Computed values

Calculations on B_Si at the (112)[1-10] symmetric tilt grain boundary in C11b WSi2 (in the boundary plane on an Si site, 1 solute per 0.82 nm²) with r²SCAN (remark: not checked against measurements; the solute relaxes over 1 Å off that site) yield a segregation energy from a substitutional site in bulk WSi2 (negative if bound) of -1.51 eV.